Simulation summary

Calculations on orthorhombic CdZn3Te4 [Amm2, orthorhombic] with HSE06@PBE yield a calculated band gap of 1.63 eV.